Sc2InAl [Fm-3m] was studied in r2SCAN, where its shear modulus of elasticity equals 33 GPa and its E equals 86 GPa.
ZnBe3Te4 [P-43m] was studied in r2SCAN+rVV10, where its density equals 5.26 g cm⁻³, its signed distance to the hull of all other phases (positive above) equals 17 meV per atom and its energy of cohesion equals 3.38 eV atom⁻¹.
Within HSE06, LaCuTeS [P21/c] is found to have a calculated smallest valence-to-conduction band separation at the same k-point of 1.06 eV and a calculated E_gap with SO coupling of 0.87 eV.
Within r2SCAN, Mg3Pd4Bi [Im-3m] is found to have a net magnetic moment μ of 0.00 μ_B/atom.